crystal; case; theory; remark; reaction enthalpy at 298 K [eV]
the reaction IrCp(CO)2(g) + 5/2 NH3(g) → Ir(s) + 5/2 C2H4(g) + 2 CO(g) + 5/4 H2(g) + 5/4 N2(g); -; ωB97M(2) with measured sublimation enthalpies; the same calculation in ωB97M-V missed its lab check; 2.81
reaction Ni(acac)2(g) + 13/11 SiH4(g) → Ni(s) + 13/11 SiH3OC(CH3)(CHC(CH3)(O))(g) + 4/11 CH3C(CH2)OH(g) + 13/11 C2H4(g) + 7/11 CO2(g); acac: acetylacetonate; CCSD(T) with measured sublimation enthalpies; -; 0.18